Simulation summary

Q: What does LDA give for MgPb3O4 (space group No. 107) (biaxially strained by +2.25% in the (001) plane) (remark: doubtful)?
A: The hole effective mass (harmonic mean over directions) is 2.720 mₑ.

Q: What does PBE+D3(BJ) give for zinc pyroarsenate (space group No. 12)?
A: The hole effective mass (harmonic mean over directions) is 1.775 mₑ.

Experimentally, unstrained ZnS (phase not stated) has a hole mass of 0.59 m_e.
Task: estimate the PBE result for 8H-ZnS (space group P63mc) (-1.5% biaxial strain in the (10-10) plane).
Answer: hole effective mass (harmonic mean over directions) 0.394 mₑ, strain energy 4.172 meV per atom and ⟨σ∥⟩ (tension positive) -1.984 GPa

Q: What does PBEsol give for BaAg2GeS4 (space group I-42m) (+3% biaxial strain in the (001) plane) (remark: doubtful: the gap is so narrow that the bands may be inverted)?
A: The hole effective mass (harmonic mean over directions) is 0.460 mₑ.

Task: estimate the GLLB-SC result for K2NaGaP2 (space group No. 72) (+3% strain applied along the [010] axis) (remark: doubtful).
Answer: hole effective mass (harmonic mean over directions) 0.858 mₑ

Q: What does GFN1-xTB (tight binding) give for WMo3Se8 (space group No. 25) (applied [100]–[010] shear of +1.2%)?
A: The hole effective mass (harmonic mean over directions) is 0.969 mₑ, the strain energy is 0.071 meV per atom and the shear stress component is 0.097 GPa.

Task: estimate the r²SCAN result for aluminium tantalate (space group No. 12) (uniaxial [010] strain of -2.25%, laterally clamped).
Answer: hole effective mass (harmonic mean over directions) 2.592 mₑ, strain energy 7.777 meV per atom and stress along the uniaxial loading direction (positive for tension) -9.156 GPa

Task: estimate the PBEsol result for Zn4Te3S (space group No. 8) (+3% strain applied along the [010] axis).
Answer: hole effective mass (harmonic mean over directions) 0.228 mₑ, strain energy 4.466 meV per atom and stress along the uniaxial loading direction (positive for tension) 1.885 GPa